Computed values

* layer of adsorbed SiF on Si-terminated ZrSi2(021) (lattice parameters c < a < b), 0.92 nm² surface supercell: rev-vdW-DF2 (remark: not checked against measurements) adlayer formation energy per adsorbate at 1.1 nm⁻², from HF(g), SiH4(g) and H2(g) -1.96 eV, adlayer formation energy per adsorbate at 4.4 nm⁻², from HF(g), SiH4(g) and H2(g) -1.53 eV, adlayer formation energy per adsorbate at 6.6 nm⁻², from HF(g), SiH4(g) and H2(g) -1.44 eV, adlayer formation energy per adsorbate at 8.7 nm⁻², from HF(g), SiH4(g) and H2(g) -1.39 eV, adlayer formation energy per adsorbate at 10.9 nm⁻², from HF(g), SiH4(g) and H2(g) -1.32 eV, adlayer formation energy per adsorbate at 14.2 nm⁻², from HF(g), SiH4(g) and H2(g) -1.01 eV
* amorphous In-Ga-Zn oxide (In:Ga:Zn = 3:1:2), H atom (neighbours Zn at 1.67 Å (which has 3 O), In at 1.87 Å (5 O); nearest O at 2.31 and 2.60 Å) at an O vacancy holding one H (charge -1; as H on metal; the missing O was bonded to 2 In and 2 Zn; nearest metals In at 1.3 Å, In at 1.7 Å, In at 2.8 Å, Zn at 3.8 Å and Ga at 3.8 Å): HSE06 on r2SCAN geometries (remark: such values missed their lab check, which had only other elements; a learned potential made the glass; metals trap two of the electrons, and in HSE06 such forms are almost never as stable as charge +1) ²H C_Q 0.079 MHz, EFG asymmetry parameter η 0.16
* the gas-phase dissociative electron attachment e⁻ + RuHF2 → RuF2 + H⁻: PBE0-D3(BJ)//ωB97X-D3(BJ) (remark: not checked against measurements) thermochemical onset at 0 K 1.69 eV
* Ag_5 cluster on α-cristobalite SiO2(101) with 4.9 single silanols per nm², adsorption only, no surface reaction: r2SCAN+rVV10 (remark: this method missed its lab check; the flat form isn't level) energy of the heaped or upright form less the flat-lying form 0.00 eV
* gas-phase reaction Al(CH3CH(CH2)CH3)2(MeCp) → Al(CH3CH(CH2)CH3)(MeCp)(CH3) + CH3CHCH2: PBE0-D3(BJ) (remark: the same calculation in ωB97M-V missed its lab check on main-group barriers; a bond opens before this saddle, over an unknown barrier) ΔH‡_298 (single step) 169.5 kJ/mol, single-step activation entropy at 298 K and 1 bar -14 J/(mol K)
* pristine copper (111) substrate, surface Cu atom (bonded to 9 Cu, and to Si of the adsorbate; level with the adsorbate-free surface's top heavy atom; Cu-Cu 2.49 to 2.60 Å, Cu-adsorbate Si 2.27 Å) beside reacted SiH3Cl (split into ClH2Si (on Cu) and H (on Cu)), adsorbed at an areal density of 1.14/nm²: PBEsol ΔSCF on r2SCAN+rVV10 geometries (remark: its lab check passed, but had no case like this; other products may be lower) EB(Cu 2p3/2) (EF = 0, calibrated to one experimental line) 933.12 eV, Cu 2p3/2 core-level shift with respect to the substrate line 0.31 eV
* Sn_4 cluster on the clean MgO(100) surface, lowest-energy geometry found, no chemical reaction with the support: r2SCAN+rVV10 (remark: this method missed its lab check; the flat form isn't level) −E_form per atom of the adsorbed cluster, relative to isolated adatoms (positive = stable) 1.24 eV, E_(N−1) + E1 − EN (adsorbed clusters and isolated adatom) 2.12 eV, energy released per atom on forming the adsorbed cluster from free gas-phase atoms (positive if exothermic) 2.76 eV, fragmentation energy into adsorbed clusters of 2 and 2 atoms 1.66 eV
* gaseous AlH3, name: aluminium trihydride: ωB97M-V//ωB97X-D3(BJ) E(cation, optimized) − E(cation, neutral geometry) -0.88 eV, ΔE_relax (anion, neutral geometry → anion geometry) -0.10 eV
* amorphous oxide of In and Ga in the atomic ratio 3:1, O atom (bonded to 3 In and 1 Ga at 1.91 to 2.34 Å), quenched sample no. 2, free of defects: HSE06 on r2SCAN geometries (remark: such values missed their lab check; a learned potential made the glass) ¹⁷O quadrupolar coupling constant C_Q 2.54 MHz
* SiCl4* on rutile TiO2(110) chlorinated with 2.6 on-top and 2.6 bridging Cl per nm², undissociated, 0.87 molecules/nm²: RPBE-D3//r2SCAN+rVV10 (remark: not checked against measurements; depends on the slab's thickness) electronic adsorption energy ΔE_ads, exothermic negative -0.46 eV
* sulfur replacing aluminum at a Σ5 (310)[001] symmetrical tilt boundary in CsCl-structured NiAl, 3.86 solute atoms/nm²: PBEsol + Landauer transport (remark: the same calculation in r2SCAN missed its lab check on pure metals' clean boundaries; the solute changed the boundary's structure; may not be converged) solute contribution to the specific grain boundary resistance 0.908 fΩ m², RA 1.46 fΩ m², mean electron reflection probability 59.6 %, Landauer conductance per unit area 0.4067 ×10¹⁵ S/m²
* PSG with a cation fraction P/(P + Si) of 1/9 (model Si32P4O74), reaction Si-O + NH3 → Si-NH2 + H-O of one molecule with one Si-O bond, at the top of the reaction barrier for one typical 1.61 Å bond, first shell of attacked Si: 4 O, of departing O: 2 Si, starting angle at O 156°: r2SCAN+rVV10 (remark: the glass is a bond-switching model; the attacked bond doesn't fully break; a higher saddle may lie on the way) distance of the departing oxygen atom from the attacked silicon atom 2.50 Å, distance from the molecule-derived N to the attacked Si site 1.79 Å, distance of the transferred hydrogen atom from the molecule's nitrogen atom 1.12 Å, r(leaving O···transferred H) 1.36 Å
* wurtzite ZnO (space group P63mc), N on O's site: r2SCAN with HSE06 band edges (remark: this method missed its lab check on levels) ZPL for capture of a valence-band hole (initial charge state -1) 1.57 eV, Franck-Condon shift dFC for capture of a hole by a center of charge -1 0.41 eV, mean energy of the phonons coupled to hole capture by a centre of charge -1 46 meV, Huang–Rhys factor S (lower bound, hole capture, q = -1) 9.0, classical energy barrier for hole capture by multiphonon emission at charge -1 0.81 eV, photoluminescence linewidth at 300 K for recombination of a valence-band hole with the defect in charge state -1 0.38 eV
* amorphous InGaZnO4 with a low mass density of 5.53 g cm⁻³, Ga atom (bonded to 4 O at 1.83 to 1.90 Å), quenched sample no. 6, free of defects: HSE06 on r2SCAN geometries (remark: such values missed their lab check; a learned potential made the glass; the sign means little, as η is near 1) ⁷¹Ga quadrupole coupling constant (C_Q) -18.3 MHz
* SeH⁻ formation by electron attachment to gas-phase SeHCl with loss of a neutral chlorine atom: B2GP-PLYP-D3(BJ)//ωB97X-D3(BJ) (remark: not checked against measurements) thermochemical onset at 0 K 0.35 eV
* gaseous SiH2BrI⁻, doublet, anion of: bromoiodosilane: ωB97X-D3(BJ) net Hirshfeld charge on the Si atom 0.03 e, Hirshfeld charge on each H atom -0.11 e, net Hirshfeld charge on the Br atom -0.38 e, net Hirshfeld charge on the I atom -0.43 e, Si Hirshfeld spin population 0.56, unpaired spin population on each hydrogen from Hirshfeld analysis 0.03
* AlMe3 adsorbed on amorphous Al2O3 with 7.2 F per nm², undissociated, 0.90 molecules/nm²: RPA@PBEsol//r2SCAN+rVV10 (remark: not checked against measurements; partly dissociated, with a bond stretched by over 18%; one small patch, and a learned potential made the glass; counts from the monomer, though the vapour can be largely dimers; the surface is metastable, as it has a lower form; at best metastable, as a reacted form is lower in r2SCAN+rVV10; a bond of the surface opens) electronic adsorption energy ΔE_ads, exothermic negative -1.22 eV
* decomposition of chemisorbed or physisorbed AlClI2 to surface-bound AlI2 and Cl on Al/Rh-terminated RhAl(110): r2SCAN+rVV10//rev-vdW-DF2 (remark: the same calculation in rev-vdW-DF2 missed its lab check; a pose with a barely broken bond is lower; the saddle has no imaginary mode on a rigid slab) ETS − EIS, with the adsorbed reactant as initial state 0.05 eV
* one Ir atom on a free-standing 1H-MoSe2 sheet with an O impurity on one Se site of the upper surface: HSE06+rVV10 on r2SCAN+rVV10 geometries (remark: not checked against measurements; a trap on the path costs more to leave; from below, a trap on the path costs more to leave) activation energy for passing through the sheet from above, starting from the landing site 0.42 eV, energy barrier for penetration through the sheet from below, measured from the landing site 0.81 eV
* gas-phase reaction GeMe → Ge + Me: a collision-limit estimate on PBE0-D3(BJ) (remark: not checked against measurements) upper-bound log10 k(p→∞) at 200 °C, with k in s⁻¹ -12.0, upper-bound log10 k(p→∞) at 300 °C, with k in s⁻¹ -7.2, upper-bound log10 k(p→∞) at 400 °C, with k in s⁻¹ -3.7
* rutile TiO2 with 1 Al for Ti and 1 P for Ti in 16 formula units, lowest arrangement found, stress-free, space group P1, the ideal rutile cell's axes a ≤ b: LDA (remark: not checked against measurements; the rutile cell can't hold a distortion that may lower it; undoped rutile TiO2 comes out much too soft; includes local shifts around the defects) average polar shift of Ti in the a direction 0.022 Å, mean Ti polar displacement ⟨ub⟩ 0.009 Å, site-averaged Ti polar displacement δc 0.029 Å
* one Ti atom on a perfect hexagonal SiO2 bilayer sheet without a substrate: HSE06+rVV10 on r2SCAN+rVV10 geometries (remark: not checked against measurements) permeation barrier across the sheet, referenced to the landing site 0.57 eV
* gaseous Mo(NH2)4: ωB97M-V//PBE0-D3(BJ) energy of the triplet relative to the singlet 32.0 kJ/mol
* hexagonal Ru (space group P6_3/mmc, no. 194), decohesion at a (0001) layer of phosphorus atoms substituting for ruthenium, 3.95 P atoms/nm² (1 per 4 primitive surface cells), charge-neutral supercell, cleaved between atomic layers 2.13 Å apart: r2SCAN rigid decohesion energy at an opening of 2.2 Å 4.346 J m⁻², unrelaxed W_sep at large separation 4.757 J m⁻²
* tetragonal (P42/nmc) HfO2 with La on 18.8% of the cation sites and compensating vacancies on 4.69% of the O sites, stress-free, one quasi-random Hf26La6O61 cell: r2SCAN (remark: not checked against measurements; the tetragonal cell is distorted, and is tetragonal only on average) smallest of the three pseudocubic lattice parameters 5.176 Å, intermediate-length cell edge in the pseudocubic setting 5.193 Å, longest pseudocubic lattice parameter 5.245 Å
* amorphous In-Ga-Zn oxide (In:Ga:Zn = 10:1:1), O atom (bonded to 2 In, 1 Ga and 1 Zn; to 2 In and 1 Ga without the defect; 2.51 Å from the defect) at an O vacancy holding two H (charge +2; as one H on metal and a hydroxyl; the missing O was bonded to 2 In, 1 Ga and 1 Zn; nearest metals In at 2.1 Å, Zn at 2.2 Å, In at 2.2 Å, Ga at 2.4 Å and Ga at 3.7 Å): HSE06 on r2SCAN geometries (remark: such values missed their lab check; a learned potential made the glass) ¹⁷O quadrupolar coupling constant C_Q -3.13 MHz
* rhombohedral LiNbO3 (space group R3c, no. 161), structure type LiNbO3, uniaxial strain ⊥ (0001), laterally clamped: PBEsol tensile stress (true) at 1.2% extension 2.72 GPa, tensile stress (true) at 3% extension 6.59 GPa, tensile stress (true) at 6% extension 12.3 GPa, tensile stress (true) at 9% extension 17.0 GPa
* gas-phase ion-pair formation e⁻ + ZnCl(OEt) → Zn(OEt)⁺ + Cl⁻ + e⁻: ωB97M-V//ωB97X-D3(BJ) (remark: not checked against measurements) thermochemical onset at 0 K 9.08 eV
* cubic Sc2O3, oxygen-site boron: DD-RSH-CAM (remark: an unsure finite-size correction) ZPL for capture of a valence-band hole (initial charge state +4) 3.80 eV, Franck-Condon shift dFC for capture of a hole by a center of charge +4 1.23 eV, mean energy of the phonons coupled to hole capture by a centre of charge +4 61 meV, Huang–Rhys factor S (lower bound, hole capture, q = +4) 20.0, classical energy barrier for hole capture by multiphonon emission at charge +4 1.35 eV, luminescence peak if a centre of charge +4 captures a hole radiatively 2.58 eV
* gas-phase reaction ScCp2F → ScCp2 + F: CCSD(T)//PBE0-D3(BJ) (remark: not checked against measurements) BDE_298 630.7 kJ/mol
* Ge–H bond cleavage in the germanium cluster model Ge(GeH3)2(OH)-H by HF2⁻ in aqueous solution, associative pathway, 3 additional explicit waters, etchant concentration 1 mol/L: PBE0-D3(BJ)/SMD//B3LYP-D4 (remark: this method missed its lab check; ωB97M-V's barriers for Ge and SiGe are far above those from measured etch rates) Gibbs free energy of activation ΔG‡ at 25 °C for the greatest climb from the reactants or any previously reached minimum 115.3 kJ/mol, base-10 logarithm of the per-bond Eyring rate in s⁻¹ at 25 °C and an etchant concentration of 1 mol L⁻¹ -7.4
* gas-phase dissociative ionization e⁻ + Rh(allyl)3 → Rh(allyl)2 + allyl⁺ + 2 e⁻: ωB97M-V//ωB97X-D3(BJ) (remark: not checked against measurements) thermochemical onset at 0 K 10.04 eV